r²SCAN run on Ba2CaO3 (P-3m1) finished: W_adh with Ag(001) (DFT, r²SCAN) = 0.35 J m-2
r²SCAN+rVV10 with HSE06 band edges run on R-3 CaSnO3(0001) on R-3c LaAlO3(10-11), fit 2 finished: valence-band edge of the film above that of the substrate = -0.130 eV, conduction-band edge of the film above that of the substrate = -0.570 eV
r²SCAN+rVV10 with HSE06 band edges run on Al2TiO5 (010) [Cmcm]/ZrS2 (0001) [P-3m1] interface finished: valence-band edge of the film above that of the substrate = -2.43 eV, conduction-band edge of the film above that of the substrate = 0.622 eV
r²SCAN with HSE06 band edges run on WGe2 on GaAs(001) (remark: this method failed a lab check: a barrier's change between two contacts on one III–V crystal; this method failed a lab check: a barrier's change between two nitrides or other such compounds on Si or Ge) finished: Schottky barrier to the conduction band = 0.648 eV, Schottky barrier to the valence band = 0.578 eV
r²SCAN+rVV10 with HSE06 band edges run on vertical MoSSe/PdSe2 heterostructure of monolayers finished: conduction-band edge of the top layer above that of the bottom layer = 0.0488 eV
r²SCAN run on Pt2Si on top of Si (111) finished: interface energy per unit area = 0.501 J m-2
HSE06 run on GaGeSe (R-3m) finished: min[E_CB2(k) − E_CB1(k)] for k near the CBM (HSE06, up to 5 eV) = 1.02 eV
r²SCAN+rVV10 with HSE06 band edges run on RbCl (110) [Fm-3m]/Ge (110) [Fd-3m] interface, coincidence cell 2 finished: valence-band edge of the film above that of the substrate = -4.51 eV, conduction-band edge of the film above that of the substrate = 1.11 eV
r²SCAN+rVV10 run on Ag (110) [Fm-3m] on a SrY2O4 (001) [Pnma] substrate finished: minimum interfacial distance = 2.22 Å, interface dipole = 1.04 eV
r²SCAN+rVV10 run on Cu2CdGeSe4 (001) [I-42m] on a PdS2 (001) [Pbca] substrate finished: work of separation (WoS) = 0.532 J m-2, minimum interfacial distance = 2.24 Å, interface dipole = -0.0915 eV
r²SCAN+rVV10 run on Li3TaO4 (001) [C2/c] on a BaSnO3 (100) [Pm-3m] substrate finished: work of separation (WoS) = 2.37 J m-2, minimum interfacial distance = 2.08 Å, interface dipole = 0.399 eV
HSE06 + SOC run on SiGe (Ge fraction 0.21875)/Si heterojunction, coherently strained to (110)-oriented Si finished: conduction-band edge of the second layer above that of the first layer = -0.0556 eV, valence-band edge of the first layer above that of the second layer = 0.240 eV, calculated band gap E_g of the first layer = 0.938 eV, calculated band gap E_g of the second layer = 1.12 eV